Simulation summary

rhombohedral Mn2Co4AlGe (R-3m)
functional: r2SCAN+rVV10
DOS within ~0.4 eV of E_F: 0.486 states/eV per atom
spin polarisation in the vicinity of the Fermi level: 45.01 %
max. atomic spin moment m_s: 3.050 Bohr magnetons

γ-Nb4N3 (I4/mmm), Nb-site Sc (4-fold site), substituted fraction x = 1/20
functional: r²SCAN
DOS within ~0.4 eV of E_F: 0.410 states/eV per atom

Sr2Ca6Ir (Fm-3m), Pt substituting for Ir, 1 in 4
functional: r²SCAN
DOS within ~0.4 eV of E_F: 0.872 states/eV per atom

hcp Ni (P63/mmc), Pt substituting for Ni, 1 in 36
functional: r2SCAN+rVV10
DOS within ~0.4 eV of E_F: 1.395 states/eV per atom
spin polarisation in the vicinity of the Fermi level: -78.15 %
net μ_spin per cell: 24.33 Bohr magnetons
max. atomic spin moment m_s: 0.773 Bohr magnetons

tetragonal MgAu14Al (P4/mmm), Au-site In (site 4 of 5), substituted fraction x = 1/28
functional: LDA
remark: doubtful: the k-mesh, or the interpolation on it, may be too coarse
DOS within ~0.4 eV of E_F: 0.304 states/eV per atom

tetragonal Fe2CoPt (I-4m2), neutral Co-on-Pt antisite, 36-atom supercell
functional: r²SCAN
DOS within ~0.4 eV of E_F: 0.721 states/eV per atom
spin polarisation in the vicinity of the Fermi level: -64.16 %
net μ_spin per cell: 75.21 Bohr magnetons
max. atomic spin moment m_s: 3.129 Bohr magnetons

cubic MgYCu4 (F-43m), neutral Y monovacancy, 24-atom supercell
functional: LDA
DOS within ~0.4 eV of E_F: 0.498 states/eV per atom

tetragonal YZr4N4 (I4/m), N-site C, substituted fraction x = 1/16
functional: HSE
DOS within ~0.4 eV of E_F: 0.267 states/eV per atom